Computed values

| Crystal | Symmetry | System | Method | Calculated band gap [eV] |
|---|---|---|---|---|
| HfMg3O5 | P2/c, #13 | spin polarisation off | DFT-r2SCAN | 4.5 |
| ZnBeWMoN4 | Pm | - | DFT-HSE06 | 1.0 |